Computed values

Crystal  Space group  System  Method  Remark  Result  lab value
cubic SrMoO3  Pm-3m  (110) surface  DFT (r2SCAN)  -  surface energy 1.4 J/m²  -
Al2 Ga6 Hf1 Ti2 Zn1  Pmmm, no. 47  -  DFT (r2SCAN)  -  net moment 0.0 μB per atom  -
Ba1 Cs2 Si2 Sr1 Te6  C2, no. 5  -  DFT (r2SCAN)  -  energy of formation -1.1 eV per atom  -
Hf2 S3 Se1  P-3m1, no. 164  -  hybrid DFT (HSE06)  -  calculated band gap 1.5 eV  -
HfNbB2  Cmcm  -  DFT (r2SCAN)  -  energy of formation -0.7 eV per atom  -
irarsite (IrAsS)  P2$_{1}$3, no. 198  P substitutional on S  the study of a defect (r2SCAN+rVV10, against HSE06's band edges)  -  defect's formation energy in mid-gap, under the growth that favours it 0.36 eV  -
Ag3 As2 O7  P-42$_{1}$m, no. 113  -  DFT (r2SCAN)  -  calculated band gap 0.5 eV  -
SmNi4Sb2  I4/mcm  -  DFT (r2SCAN)  -  bulk modulus 141 GPa  -
As3 La1 O9  C222$_{1}$, no. 20  -  hybrid DFT (HSE06)  -  calculated band gap 5.2 eV  -
Bi1 Cu1 O2 S1 Sn1  P4/nmm, no. 129  -  rev-vdW-DF2  -  calculated band gap 0.7 eV  -
molybdenum iron arsenide MoFe$_{7}$As$_{16}$  P2/m, no. 10  (100) surface, slab: large  RPBE  -  adsorption energy of H by RPBE -0.09 eV; adsorption energy of N by RPBE 0.14 eV; adsorption energy of H less that of N by RPBE -0.23 eV  -
magnesium indium oxide Mg$_{9}$In$_{2}$O$_{12}$  P-3m1, no. 164  -  hybrid DFT (HSE06)  -  calculated least direct gap 4.46 eV  -
As1 Be8 Ge7 P16  P-4, no. 81  -  r2SCANh  -  net moment 0.0 μB per atom  -
Mg2ZnO3  P-3m1  -  hybrid DFT (HSE06)  or more  least vertical distance from the electrons' band to the next, near its edge, in HSE06 3 eV  -
B6 Dy5 Mo1 O18  P-1, no. 2  -  DFT (r2SCAN)  4f moments left out; the magnetic order is undecided  lead of parallel spins over the best other order 0.0 meV per magnetic atom  -
hafnium titanium niobium carbide Hf$_{2}$TiNb$_{4}$C$_{5}$  P-1, no. 2  -  DFT (r2SCAN)  -  energy of formation -0.8 eV per atom  -
Y-Al compound YAl$_{2}$  I4$_{1}$/amd, no. 141  compare: structure  DFT (LDA)  -  volume in LDA 21.42 Å³ per atom; formation energy in LDA -0.414 eV per atom  YAl2 (Fd-3m): formation enthalpy -151 kJ/mol (298 K)
scandium tin oxide Sc$_{2}$SnO  P3$_{1}$21, no. 152  (01-12) surface  DFT (r2SCAN)  perhaps lowered by a distortion  surface energy 1.0 J/m²  -
tantalum niobium boride TaNb$_{2}$B$_{4}$  Immm, no. 71  (170) surface  DFT (r2SCAN)  -  surface energy 3.1 J/m²  -
Sc6Ni2Pd5Al16  I4/mmm  interstitial N  DFT (r2SCAN)  -  binding energy of one added N atom 4.55 eV; volume that one added N atom takes up -3.9 Å³; change of the cell's net moment with one N atom added -3.94 μB  -
Y5Si3  P63/mcm  -  DFT (r2SCAN)  -  net moment 0.0 μB per atom  -
potassium sodium gallium oxide KNaGa$_{2}$O$_{4}$  I-4, no. 82  -  the study of doping limits (r2SCAN, against HSE06's band edges)  -  n-type doping limit below the conduction-band bottom -0.14 eV  -
O12 P2 W1 Zr2  Pbcn, no. 60  -  DFT (r2SCAN)  -  density 3.83 g/cm³; energy above competing phases 5 meV/atom; cohesive energy 6.44 eV/atom  -
vanadium technetium germanide VTc$_{2}$Ge  Fm-3m, no. 225  -  r2SCAN+rVV10  -  bulk modulus 271 GPa  -